DFT results

[LDA] Sn2GeC7 (space group Imm2): heat of formation = 1.0 eV atom⁻¹
[PET-OMAD-S (machine-learned potential)] Ti2HfMoC4 (space group C2/m, monoclinic), [010] axis strained uniaxially by +1.2%: average volume per atom = 11 Å³/atom
[PET-MAD-S 1.6+D3(BJ) (machine-learned potential)] Ga2AlP3 (space group I-4m2, tetragonal): elastic modulus C44 = 64.39 GPa
[MACE-MPA-0+D3(BJ) (machine-learned potential)] MoSSe (space group P63mc), +2.4% biaxial strain in the (0001) plane: lowest ω_opt(Γ) (< 0 if imaginary) = 22.17 1/cm
[AM05] Pb3LaTa3O12 (space group R3m, rhombohedral): heat of formation = -2.5 eV atom⁻¹
[MACE-MPA-0 (machine-learned potential)] MgCdGa4O8 (space group F-43m, cubic) (remark: without LO-TO splitting): highest-frequency Γ mode without LO–TO splitting = 701 1/cm
[PBEsol] TaNb3S8 (space group Cmmm) (remark: without LO-TO splitting): highest-frequency Γ mode without LO–TO splitting = 441 1/cm
[TPSS] PbSnSeTe (space group P4/mmm, tetragonal): average volume per atom = 31 Å³/atom